Computed values

* scheelite-type zirconium orthogermanate, B on the Ge site (B(Ge)), 1 in every 8 substituted: LDA net μ_spin per cell 1 Bohr magnetons, largest local magnetic moment (spin contribution) 0.215 Bohr magnetons